First-principles data

Compound  Case  Method  Remark  Result
α-cristobalite SiO2(101) surface with 4.9 single silanol groups/nm²  reaction O-WF5* + H2S → O-WF4(SH)* + HF (co-reactant's ligand exchange; following O-H* + WF6 → O-WF5* + HF; the grafted W is bonded to one O of the surface), periodic cell with a 1.63 nm² cross section  transition-state theory on HSE06-D3(BJ)//r2SCAN+rVV10  r2SCAN+rVV10 missed its lab check on barriers; a higher saddle may lie on the way  log10 of the rate constant (s⁻¹) for reaction from the adsorbed state at 300 °C 0.1; log10 of the rate constant (s⁻¹) for reaction from the adsorbed state at 400 °C 1.4
β-Si3N4(0001) with a mixed termination of 6.0 NH2 nm⁻² and 6.0 NH nm⁻²  etch step (*N)HfF3 + HF(g) + H2O(g) → *NH + HfF4(g) + H2O(g) (HF breaking the last Hf-N back bond, with H2O as the proton's relay; once the site has reacted with 2 HF; Hf in place of the reacting Si atom; the site also has a dative bond to *NH2), periodic slab with a lateral area of 1.50 nm²  transition-state theory on HSE06-D3(BJ)//r2SCAN+rVV10  r2SCAN+rVV10 missed its lab check on barriers; a higher saddle may lie on the way; the products lie above the transition state  log10 of the rate constant in s⁻¹ for reaction from the adsorbed state at 25 °C -7.2; log10 of the rate constant in s⁻¹ for reaction from the adsorbed state at 250 °C 1.1; log10 of the rate constant in s⁻¹ for reaction from the adsorbed state at 600 °C 5.4
otherwise H-passivated Ge(001)-2×1 surface  reaction P(SiH3)3(g) → P(SiH3)2* + SiH3* (dissociative adsorption) at the two atoms of one dimer (bare Ge and bare Ge), 2.56 nm² slab cell  transition-state theory on HSE06-D3(BJ)//r2SCAN+rVV10  r2SCAN+rVV10 missed its lab check on barriers  log10 of the rate constant in s⁻¹ from the adsorbed state at 300 °C 7.3; log10 of the rate constant in s⁻¹ from the adsorbed state at 400 °C 8.1; log10 of the rate constant in s⁻¹ from the adsorbed state at 500 °C 8.7